DFT results

With r2SCAN+rVV10, we obtain for OH adsorbed on hydroxylated tetragonal SrTiO3(001), SrO-ended, with 3.3 OH that bridge two Sr and 3.3 lattice OH per nm² (coverage 0.83 per nm², intact) (remark: the real surface's reconstruction is left out; the surface is metastable, as it has a lower form) a net Bader charge on the adsorbate of -0.46 e, a vacuum level shift on adsorption of 0.31 eV and a magnitude of the adsorbate's Hirshfeld spin moment of 0.47 μB. Calculations on the N–Y complex (N_O–Y_Hf) in monoclinic HfO2 (charge +3, spin 1/2, on the O site with 3 Hf at a mean 2.08 Å, about C1 symmetry, nucleus: O with 4 Hf at 2.12 to 2.26 Å, 2.53 Å from the atom with the most spin) with HSE yield a principal ¹⁷O hyperfine value (smallest in size) of -6.29 MHz, a principal ¹⁷O hyperfine value (middle in size) of -6.35 MHz, a principal ¹⁷O hyperfine value (largest in size) of -16.0 MHz and a core-polarization part of the isotropic ¹⁷O hyperfine coupling of 2.27 MHz. Calculations on the reactant adduct in the vapor-phase protolysis step MoOCl4 + CH3SH → MoO(CH3S)Cl3 + HCl (singlet) with PBE0-D3(BJ)//ωB97X-D3(BJ) (remark: not checked against measurements) yield an enthalpy at 298 K relative to the separated reactants of -52.3 kJ/mol. With r2SCAN ΔSCF on HSE06 geometries, we obtain for a Si atom (bonded to 4 O at 1.58 to 1.69 Å; 3.2 Å from the defect's centre; 1.0 Å into the amorphous SiO2 from the interface) at an O vacancy with added Cl (charge +3; 0.5 Å into the amorphous SiO2 from the interface) in a stack of orthorhombic Hf0.5Zr0.5O2(100) on amorphous SiO2 (remark: atoms' shifts narrowly missed their lab check; one small model of the interface; the alloy is an ordered stand-in; the frozen core made Si's shifts 12% too large in test molecules) a core-level Si 2p binding-energy shift (relative to the mean line inside the amorphous SiO2 without the defect) of 1.02 eV. With HSE, we obtain for the Zr–vacancy complex (Zr_In–v_In) in bixbyite In2O3 (Ia-3, #206) (charge -1, spin 1/2, on the In site with 6 O at a mean 2.18 Å and the In site with 6 O at a mean 2.19 Å, about C1 symmetry, nucleus: O with 4 In at 2.16 to 2.22 Å, 2.66 Å from the atom with the most spin) (remark: this charge is never the stable one) a principal ¹⁷O hyperfine value (smallest in size) of 3.54 MHz, a principal ¹⁷O hyperfine value (middle in size) of 3.89 MHz, a principal ¹⁷O hyperfine value (largest in size) of -27.0 MHz and a core-polarization part of the isotropic ¹⁷O hyperfine coupling of 8.47 MHz. With DD-RSH-CAM, we obtain for a substitutional Sc impurity at the Ti site (Sc_Ti) in ordered PbZr0.5Ti0.5O3 (R3m, #160) (remark: this charge state isn't settled) a distance from the Sc atom to its nearest neighbour, O (charge +3) of 2.00 Å, a displacement of the Sc atom from the lattice site (charge +3) of 0.24 Å, a distance from the Sc atom to its nearest neighbour, O (charge -1) of 2.05 Å and a displacement of the Sc atom from the lattice site (charge -1) of 0.04 Å. With HSE, we obtain for HfO2/GaN(0001) interface with a nearby nitrogen vacancy (3.5 Å into the GaN from interface 2, the N face, (000-1), of GaN against HfO2, at a site bonded to 4 Ga) (remark: one site in one model) a net spin moment (charge state +1) of 0.00 μB and a shortest distance across the vacancy, Ga-Ga (charge state +1) of 2.98 Å. With RPBE on r2SCAN geometries, we obtain for Ni diffusion via vacancies in MoC (P-6m2, #187) (on Mo's site, paired with a vacancy of Mo) (remark: not checked against measurements) a solute-vacancy binding energy (positive if they attract) of 0.42 eV. With PBEsol on HSE06 geometries, we obtain for the Ca–Zr complex (Ca_Al–Zr_Al) in corundum (Al2O3) (charge -1, spin 1/2, about C3 symmetry, nucleus: Al with 6 O at 1.84 to 2.01 Å, 3.53 Å from the atom with the most spin, mean of 3 alike) (remark: the isotropic part lacks core polarization) an isotropic ²⁷Al hyperfine coupling a of 2.75 MHz and an axial ²⁷Al hyperfine coupling b (A∥ = a + 2b) of 0.59 MHz. With LAK on r2SCAN geometries, we obtain for an In atom (bonded to 5 O and 1 H; to 6 O without the defect; 1.93 Å from the defect) at an O vacancy with one H 3.0 Å away (charge -1; as H on metal; the missing O was bonded to 1 In, 1 Ga and 1 Zn; the metals nearest to the vacant site are Zn at 1.6 Å, In at 2.0 Å, Ga at 2.5 Å, Zn at 3.1 Å and Zn at 3.5 Å) in a-InGaZnO4 (cooling rate 270 K/ps) (remark: such values missed their lab check, which had only other elements; a learned potential made the glass; it may ionize in a larger cell; metals trap two of the electrons, and in HSE06 such forms are almost never as stable as charge +1; includes a lasting rearrangement of the glass) a quadrupole coupling C_Q of ¹¹⁵In of 189 MHz. Calculations on the reaction Hf-O + H2S → Hf-SH + H-O of one molecule with one Hf-O bond in amorphous HfSiO4 (at one 1.97 Å bond picked for a low product, with the attacked Hf bonded to 6 O, and the leaving O to 2 Hf at an angle of 107° to the bond, with the molecule beside it, before it reacts) with r2SCAN+rVV10 (remark: a learned potential made the glass; other bonds change too) yield a distance from the attacked Hf to the leaving O of 1.96 Å, a distance from the attacked Hf to the molecule's S of 3.46 Å, a distance from the molecule's S to the transferred H of 1.35 Å and a distance from the leaving O to the transferred H of 4.17 Å. Calculations on the elementary step SiI2* → SiI* + I* on the Si-terminated (10-12) surface of NbSi2 at a preadsorbed Si coverage of 15.6 nm⁻² (1.53 nm² cell) with rev-vdW-DF2 (remark: this method missed its lab check on clean surfaces' barriers; the layer has a lower arrangement that the search missed; the surface itself rearranges; the layer is metastable) yield an energy of the transition state relative to the gas-phase reactant of -2.47 eV. With rev-vdW-DF2, we obtain for gaseous Sc(C5HMe4)3 (C5HMe4 has SMILES Cc1c(C)c(C)[cH-]c1C) (from the crystal with space group R-3, 2 formula units per primitive cell, hypothetical packing copied from the Lu analogue) a dipole moment of 0.02 D, a lowest harmonic wavenumber of 49 cm-1 and a mean Sc-C bond length of 2.640 Å. Calculations on polar orthorhombic (Pca21) HfO2 with Ba on 6.25% of the cation sites and compensating vacancies on 3.12% of the O sites ((111) film at +2% biaxial strain, one quasi-random Hf30Ba2O62 cell, uniform polarization reversal with oxygen crossing the cation planes, through Pbcm) with r2SCAN+rVV10 (remark: this method missed its lab check; real films switch at far lower fields) yield an intrinsic coercive field from the path's steepest slope (forward) of 16.1 MV/cm and an intrinsic coercive field from the path's steepest slope (backward) of 16.5 MV/cm. With TASK on r2SCAN geometries, we obtain for heavily doped InGaZnO4 (R3m) in which 1.4×10²¹ boron atoms per cm³ replace 11.1% of the gallium atoms (crystal with Ga and Zn in separate layers, periodic array of neutral dopants, at the undoped r2SCAN lattice, site symmetry m, no spin-orbit coupling) (remark: not checked against measurements; another form is close in energy, and other methods may prefer it; the valence band edge is ill-defined) a shift on doping of the lowest level into which the valence band edge splits of -0.249 eV, a spectral weight of the lowest level into which the valence band edge splits of 42 %, a shift on doping of the second-lowest level into which the valence band edge splits of 0.297 eV, a spectral weight of the second-lowest level into which the valence band edge splits of 21 %, a shift on doping of the third-lowest level into which the valence band edge splits of 0.340 eV and a spectral weight of the third-lowest level into which the valence band edge splits of 18 %. With r²SCAN, we obtain for an O atom (bonded to 3 In and 1 Zn at 1.97 to 2.28 Å) in amorphous In-Zn oxide (In:Zn = 1:1) (defect-free, quenched sample 6) (remark: such values missed their lab check; a learned potential made the glass) a quadrupole coupling C_Q of ¹⁷O of -2.75 MHz and a field-gradient asymmetry η of 0.84.